Simulation summary

We ran LDA on Ta2Co3Cu3 (010) (Cm, No. 8) (9.0 Å thin film) (remark: doubtful: it includes the strain energy of another functional's geometry) and found that its surface energy per unit area is 3.20 J/m². We ran BEEF-vdW on the (010) surface of CaO3 (Aea2) (9.1 Å film) (remark: doubtful: it includes the strain energy of another functional's geometry) and found that its surface energy per unit area is 0.61 J/m². When Rh4Co5 (110) (I4/mmm, No. 139) (10.8 Å thin film) is calculated with rev-vdW-DF2 (remark: doubtful: it includes the strain energy of another functional's geometry), the surface energy per unit area is 2.57 J/m². We ran vdW-DF-cx on Ga3PAs2 (100) (C2, No. 5) (11.8 Å thin film) (remark: doubtful: it includes the strain energy of another functional's geometry) and found that its surface energy per unit area is 0.87 J/m². We ran PBEsol on Cu3Si (111) (Pm-3m, No. 221) (6.2 Å thin film) and found that its surface energy per unit area is 1.29 J/m². When the (101) surface of NiSe (P42/mnm) (9.3 Å film) is calculated with HSE06 (remark: doubtful: it includes the strain energy of another functional's geometry), the surface energy per unit area is 0.47 J/m². We ran PBEsol on MnNi2Ga3 (110) (P4/mmm, No. 123) (7.7 Å thin film) and found that its surface energy per unit area is 1.47 J/m². We ran r²SCAN on the (001) surface of ZrTiO4 (P21) (10.2 Å film) and found that its surface energy per unit area is 2.64 J/m².